A neutral iridium vacancy defect in rhombohedral Sc-Ir-Ni-Cu compound Sc4IrNiCu2 [R-3m] (32-atom cell) was studied in r2SCAN+SOC, where its electronic DOS in a window of about ±0.4 eV centered on the Fermi energy equals 0.654 states/eV per atom.
A neutral In-on-P antisite (next to 1 Al and 3 In) in InAl3P3As [R3m] (32-atom cell, from the pure elements) was studied in DFT (r2SCAN) (remark: doubtful), where its defect formation energy equals 3.04 eV.
A zirconium-for-tantalum substitution in tetragonal Ta-Ru-Al compound TaRu3Al2 [P4/mmm] (1 in 4) was studied in DFT (r2SCAN), where its substitutional energy equals 0.24 eV.
Within MACE-MPA-0+D3(BJ) (machine-learned potential), a lead-for-thallium substitution in trigonal Pd2TlSe3 (palladium thallium selenide) [P-3m1] (1 in 6) is found to have a substitutional energy of -0.11 eV.
Al substituting for Sn in Pb4SnS4Se [C2] (1 in 5) was studied in hybrid DFT (HSE06) (remark: doubtful: the cells may differ in a second way, such as a distortion that only some of them made, so their differences needn't come from the stated change), where its theoretical largest eigenvalue gap in the neighborhood of the Fermi level equals 0.868 eV.
HfTe2 [P-3m1] (under -2.4% of biaxial strain in the (0001) plane) was studied in DFT-LDA, where its electronic DOS in a window of about ±0.4 eV centered on the Fermi energy equals 0.326 states/eV per atom.
CsAg3F6 [P1] was studied in r2SCAN+D3(BJ), where its theoretical largest eigenvalue gap in the neighborhood of the Fermi level equals 1.857 eV.
tetragonal LaPd6Te2 (lanthanum palladium telluride) [I4mm] was studied in r2SCAN+SOC, where its electronic DOS in a window of about ±0.2 eV centered on the Fermi energy equals 0.460 states/eV per atom.
Within DFT (r2SCAN), Fe substituting for Cu (site 3 of 3) in Y4CoCu3 [Pmm2] (1 in 12) is found to have a substitutional energy of 1.54 eV.
Si substituting for B (next to 1 As and 3 P) in B7P2As3Sb2 [R3m] (1 in 28) was studied in MACE-MPA-0 (machine-learned potential), where its substitutional energy equals 0.55 eV.
Within hybrid DFT (HSE06), orthorhombic KNOF2 [Pnma] is found to have a theoretical VBM–CBM gap of 5.07 eV.
A neutral magnesium antisite on the silver site (site 1 of 3) in tetragonal Sr-Mg-Ag-Ga compound Sr2MgAg4Ga3 [P-4m2] (30-atom cell) was studied in hybrid DFT (HSE06), where its electronic DOS in a window of about ±0.4 eV centered on the Fermi energy equals 0.431 states/eV per atom.
Within r2SCAN+D3(BJ), a cadmium-for-titanium substitution in rock-salt titanium carbide [Fm-3m] (1 in 16) is found to have a substitutional energy of 7.71 eV.
Within DFT (PBEsol), the (100) surface plane of monoclinic KBiO2 (potassium bismuth oxide) [C2/c] (9.6 Å film) is found to have a surface energy γ of 0.47 J/m².
Within TASK, the monoclinic lithium metaplumbate(010) surface [C2/c] (13.9 Å film) is found to have an ionization energy of 5.51 eV.
Within DFT-LDA, Nb2Ru7Al5 [P2/m] (remark: doubtful: the average over energy may be far from the value at the Fermi level itself, and can even change the other way) is found to have an electronic DOS in a window of about ±0.4 eV centered on the Fermi energy of 0.535 states/eV per atom.
Within AM05, CaNi6As4 [P-6m2] is found to have an electronic DOS in a window of about ±0.4 eV centered on the Fermi energy of 0.615 states/eV per atom.
A neutral copper antisite on the cobalt site in orthorhombic Co-Cu-Al compound CoCuAl6 [Pmmm] (32-atom cell) was studied in DFT (r2SCAN), where its average outward displacement of the defect's nearest neighbors equals 0.033 Å and its largest displacement of a host atom equals 0.059 Å.
Within AM05, Al substituting for In (4-fold site) in ScIn2S4 [Imma] (1 in 8) is found to have a substitutional energy of -0.91 eV.
An indium-for-thallium substitution in monoclinic Tl2PdHgCl6 (thallium palladium mercury chloride) [C2/m] (1 in 6) was studied in DFT (r2SCAN), where its substitutional energy equals 0.55 eV.
Neutral hydrogen at an interstitial site in monoclinic MgZn6O7 (magnesium zinc oxide) [Cm] (28-atom cell, from the pure elements) was studied in MACE-MPA-0 (machine-learned potential), where its defect formation energy equals 0.92 eV.
orthorhombic trimanganese silicide [Pmmn] was studied in PBEsol+DMFT, where its long-time d-shell moment in the paramagnet (maximum over sites) equals 1.087 μB, its maximum short-time (τ = 0) d-shell moment equals 2.231 μB and its effective mass enhancement equals 2.186.
A sheet of Hf2VSnS8 [P2/m] (2 layers) was studied in HSE06+D3(BJ), where its electron affinity χ equals 6.02 eV.
Within HSE12, the (001) surface plane of monoclinic BaAgInP2 (barium silver indium phosphide) [C2/m] (9.1 Å film) is found to have an electron affinity χ of 2.16 eV.
A neutral tin vacancy defect (next to 3 Ge and 1 Sn) in monoclinic Sn2Ge5C [Pm] (32-atom cell) was studied in hybrid DFT (HSE06), where its electronic DOS in a window of about ±0.4 eV centered on the Fermi energy equals 0.163 states/eV per atom.
Within DFT (PBEsol), S substituting for Te in Y10In3Te3 [P-62m] (1 in 6) is found to have a substitutional energy of -0.31 eV.
The (11-20) surface of RbWCl6 [R-3m] (14.2 Å film) was studied in hybrid DFT (HSE06), where its electronic DOS in a window of about ±0.2 eV centered on the Fermi energy equals 0.639 states/eV per atom.
A neutral aluminum vacancy defect (site 2 of 3) in tetragonal Ti-Rh-Al compound TiRh4Al3 [P4/mmm] (32-atom cell) was studied in SOGGA, where its electronic DOS in a window of about ±0.4 eV centered on the Fermi energy equals 0.387 states/eV per atom.
An iron-for-silicon substitution in akimotoite (magnesium metasilicate) [R-3] (25% Fe) was studied in DFT (PBEsol), where its net spin magnetic moment per cell equals 2 μB and its highest spin magnetic moment among all atomic sites equals 1.621 μB.
Within DFT (PBEsol), triclinic La4AlGa3O12 (lanthanum aluminum gallium oxide) [P-1] is found to have a polycrystalline shear wave velocity of 3.529 km/s and an elastic Debye temperature θD of 519.0 K.
the rhombohedral Au2SbTe(11-20) surface [R-3m] (6.1 Å film) was studied in DFT (r2SCAN), where its average nearest-neighbor distance equals 2.749 Å, its height difference between the highest and lowest nuclei in the film equals 4.043 Å and its shortest interatomic distance equals 2.707 Å.
Within r2SCAN+D3(BJ), a neutral cadmium vacancy defect (site 3 of 3) in trigonal MgCd3S3Se [P3m1] (32-atom cell) (remark: doubtful) is found to have a net spin magnetic moment per cell of 0.111 μB and a highest spin magnetic moment among all atomic sites of 0.042 μB.